DFT results

Task: estimate the PBEsol result for Co2 O1 S1 [P-6m2, No. 187].
Answer: wavenumber of the lowest-lying optical phonon at the Brillouin zone centre (negative if imaginary) 153.7 cm-1

Q: What does PET-MAD-S 1.6 (machine-learned potential) give for Bi1 Cl6 Li1 Rb2 [P4/mmm, No. 123]?
A: The incompressibility is 22 GPa.

Q: What does SCAN give for zinc-blende SiC (-1.5% uniaxial strain along [001], other dimensions held) (remark: doubtful: the result may have an error that comes from the set-up or the analysis)?
A: The electron band mass is 0.29 mₑ.
As measured, unstrained SiC (3C, F-43m) has an electron mass of 0.32 m_e (conductivity).

Q: What does PBEsol give for Co2 Cu1 Li1 O4 [C2/m, No. 12]?
A: The cell volume per atom is 9.7 Å3/atom.

Q: What does optB88-vdW give for Mo3 S8 W1 [Imm2, No. 44] (-1% biaxial strain in the (010) plane)?
A: The strain energy per atom is 3.210 meV atom⁻¹ and the average in-plane stress (tensile positive) is -2.822 GPa.

Task: estimate the HSE06@PBE result for Ca2 H3 O6 P1 [P-62m, No. 189].
Answer: calculated energy gap 3.43 eV

Q: What does HSE06 give for a sheet of Cr1 Nb1 Se4 (+1.2% biaxial strain in its plane)?
A: The magnetic moment is 0.48 μB per atom.

Q: What does PBE+D3(BJ) give for Mo1 Se8 W3 [Pmm2, No. 25] (+1.5% biaxial strain in the (010) plane, other dimensions held)?
A: The average nearest-neighbor distance is 2.541 Å, the d_min(Se–first shell) is 2.536 Å and the longest Se–neighbour distance in the first coordination sphere is 2.544 Å.

Task: estimate the LDA+U result for beta-H2CoO2 (-1% biaxial strain in the (0001) plane) (remark: doubtful: the average over energy may be far from the value at the Fermi level itself, and can even change the other way).
Answer: density of states within about 0.2 eV of the Fermi energy 0.883 states/eV per atom

Task: estimate the r²SCAN result for Ba1 Li4 Mg1 Si2 [Pmm2, No. 25] (-3.6% biaxial strain in the (100) plane, other dimensions held).
Answer: strain energy per atom 15.90 meV atom⁻¹ and average in-plane stress (tensile positive) -3.313 GPa

Q: What does PBEsol give for Fe1 Pt3 [R-3m, No. 166]?
A: The mass per unit volume is 18.66 g/cm3, the average nearest-neighbor distance is 2.632 Å, the length of lattice vector a is 2.722 Å, the length of lattice vector c is 26.68 Å and the Pt-site bond length averaged over the 12 nearest neighbours is 2.743 Å.
Measurements on Fe1 Pt3 (isoferroplatinum, Pm-3m) find a density of 18.42 g/cm³ (calculated from X-ray cell).

Q: What does r²SCAN give for SnSi2C3 [Cm] (-0.75% biaxial strain in the (001) plane)?
A: The electron band mass is 0.31 mₑ.